Computed values

When strontium gallate (SrGa2O4) (P21, monoclinic) (temperature: 300) is calculated with Boltzmann equation in PET-MAD, on a structure that the potential relaxed and DFT didn't, the relative coherence contribution to the lattice thermal conductivity at room temperature (BTE, machine-learned potential) is 20.27 %, the 4ph share of the total scattering rate of heat-carrying phonons at room temperature (phonon BTE with an ML potential) is 11.7 %, the phonon MFP at 50% of cumulative κL at room temperature from the Boltzmann transport equation with an MLIP is 23.5 nm, the a-axis lattice thermal conductivity at room temperature (BTE, machine-learned potential) is 2.12 W/(m K), the κL along b at room temperature (BTE, MLIP) is 1.73 W/(m K) and the c-axis lattice thermal conductivity at room temperature from the Boltzmann transport equation with a machine-learned potential is 2.17 W/(m K).
We ran r2SCAN on a (10-11)-oriented surface of BePtO3 (R-3c, rhombohedral) and found that its surface formation energy is 1.94 J/m².
We ran Boltzmann equation in PET-MAD, on a structure that the potential relaxed and DFT didn't on YIrO3 (Cmcm, orthorhombic) (temperature: 300) and found that its average lattice thermal conductivity at room temperature from the Boltzmann transport equation with a machine-learned potential is 20.76 W/(m K), its κph at room temperature along the most thermally conductive direction, from the BTE using a machine learning potential (MLP) is 27.66 W/(m K), its lowest directional lattice thermal conductivity at room temperature from the Boltzmann transport equation with a machine-learning interatomic potential is 14.28 W/(m K), its ratio of largest to smallest principal lattice thermal conductivity at room temperature from the phonon Boltzmann equation with a machine-learnt potential is 1.94, its directionally averaged lattice thermal conductivity κL of the isotopically pure crystal at room temperature from the phonon BTE with an ML potential is 20.86 W/(m K) and its phonon ⟨Γ/ω⟩ at room temperature (MLIP, BTE) is 1.02 %.
When Ga3AlP4 (P-43m) is calculated with HSE06, the calculated bandgap is 2.30 eV.
We ran PBEsol, from the optical spectrum on Pt2CuAl4 (R-3m) (wavelength: 800, thickness: 10) and found that its plasma frequency of the conduction electrons is 7.15 eV.
We ran r2SCAN on FeGeSi30 (P1, triclinic) and found that its net magnetic moment μ is 0.00 μ_B/atom.
When W4Al3B4 (Immm, orthorhombic) is calculated with r2SCAN+rVV10, with independent particles, the film extinction coefficient at 193 nm is 2.52, the refractive index n of the film at 193 nm is 2.43 and the thickness for OD 3 at 193 nm is 41 nm.
We ran MPB, on r2SCAN with the gap of HSE06 on AlSi4C4N (Cmc21, orthorhombic) and found that its minimum center-to-center spacing of two waveguides at a wavelength of 450 nm is 523 nm.
We ran PBEsol on the (001) surface of PrCr2Si2C (P4/mmm) and found that its vacuum work function is 2.61 eV.
When InAsSe (Pnma, orthorhombic) is calculated with phonons at Γ and the response to a field (r2SCAN+rVV10), the εs (AMSET input) is 12.5 and the effective energy of the polar optical phonons is 22 meV.
We ran G₀W₀@r2SCAN (with r2SCAN's spin-orbit coupling added) on NaSr2SbO (P4/mmm) and found that its calculated smallest direct gap from G0W0 with spin-orbit coupling is 1.42 eV and its calculated energy of the minimum direct gap above Eg in G₀W₀ with SO coupling is 0.00 eV.
We ran r2SCAN on Sr3Hg3Sb4 (P2/m, monoclinic) (remark: without scattering by electrons; metallic, and in good metals electrons carry most of the heat; the lattice part leaves out scattering by electrons, so may be too high) and found that its r2SCAN-BTE κl ∥ a at room temperature is 0.32 W/(m K), its r2SCAN lattice thermal conductivity κL in the b direction at room temperature from the phonon Boltzmann equation is 0.62 W/(m K), its lattice thermal conductivity along the c axis at room temperature (BTE, r2SCAN) is 0.34 W/(m K), its isotopically pure average lattice thermal conductivity at room temperature (r2SCAN, BTE) is 0.43 W/(m K) and its lattice thermal conductivity along the most conductive direction at room temperature (BTE, r2SCAN) is 0.62 W/(m K).
We ran r2SCAN on GdLu3O6 (Ia-3, cubic) (remark: the magnetic order is undecided) and found that its net magnetic moment μ is 0.70 μ_B/atom.
We ran r2SCAN on Sr2Pt2Au (Cmce, orthorhombic) and found that its V/N is 23.9 A^3/atom.
We ran Boltzmann equation in PET-MAD, on a structure that the potential relaxed and DFT didn't on CsCuO (Cmcm) (temperature: 300) and found that its average lattice thermal conductivity at room temperature from the Boltzmann transport equation with a machine-learned potential is 1.10 W/(m K), its κph at room temperature along the most thermally conductive direction, from the BTE using a machine learning potential (MLP) is 1.97 W/(m K), its lowest directional lattice thermal conductivity at room temperature from the Boltzmann transport equation with a machine-learning interatomic potential is 0.55 W/(m K), its ratio of largest to smallest principal lattice thermal conductivity at room temperature from the phonon Boltzmann equation with a machine-learnt potential is 3.60, its directionally averaged lattice thermal conductivity κL of the isotopically pure crystal at room temperature from the phonon BTE with an ML potential is 1.10 W/(m K) and its phonon ⟨Γ/ω⟩ at room temperature (MLIP, BTE) is 7.30 %.
We ran LDA on a (0001)-oriented surface of HgInPb3Bi (P-6, hexagonal) and found that its vacuum work function is 4.33 eV.
We ran HSE06 on PdPtSe2 (R-3m, rhombohedral) and found that its density ρ is 8.76 g/cm^3 and its energy above the convex hull of competing phases is 234 meV per atom.
When SiS2F12 (P-3) is calculated with r2SCAN+rVV10, the net magnetic moment μ is 0.00 μ_B/atom.
When FeNi2 (I4/mmm, tetragonal) is calculated with phonons alone in PBEsol, with the spins held in order, at 300 K, the intrinsic (phonon-limited) resistivity ρ at room temperature is 2.59 μΩ cm and the electronic mean free path ℓ (300 K, phonon scattering only) is 52.0 nm.
When zinc tin nitride (ZnSnN2) (I-42d, tetragonal) (temperature: 300) is calculated with Boltzmann equation in PET-MAD, on a structure that the potential relaxed and DFT didn't, the relative coherence contribution to the lattice thermal conductivity at room temperature (BTE, machine-learned potential) is 0.76 %, the 4ph share of the total scattering rate of heat-carrying phonons at room temperature (phonon BTE with an ML potential) is 5.4 %, the phonon MFP at 50% of cumulative κL at room temperature from the Boltzmann transport equation with an MLIP is 189.4 nm, the a-axis lattice thermal conductivity at room temperature (BTE, machine-learned potential) is 45.84 W/(m K), the κL along b at room temperature (BTE, MLIP) is 45.84 W/(m K) and the c-axis lattice thermal conductivity at room temperature from the Boltzmann transport equation with a machine-learned potential is 49.43 W/(m K).
When InS9 (P-3, trigonal) is calculated with HSE06, the calculated Eg (direct) is 2.86 eV, the density ρ is 2.22 g/cm^3 and the energy above the convex hull of competing phases is 96 meV per atom.
When HgBe4Te5 (I-4m2, tetragonal) is calculated with HSE06, the calculated Eg (direct) is 2.23 eV.
When the (001) surface of Nb2I5Br (Pmmn) is calculated with r2SCAN+rVV10, the surface formation energy is 0.14 J/m².
We ran r2SCAN on the (112) surface of FeSn2 (I4/mcm) and found that its surface formation energy is 0.82 J/m².